First-principles data

| Compound | Space group | Method | Occupation n_3d per Fe atom | Mean energy of the filled iron 3d states measured from the Fermi level [eV] | Occupation n_4d per Pd atom | Mean energy of the filled palladium 4d states measured from the Fermi level [eV] | Occupation n_5s per Sn atom | Mean energy of the filled tin 5s states measured from the Fermi level [eV] |
|---|---|---|---|---|---|---|---|---|
| intermetallic FePd15Sn4 | No. 123 | r2SCAN | 6.3 | -4.17 | 9.4 | -2.78 | 1.4 | -7.60 |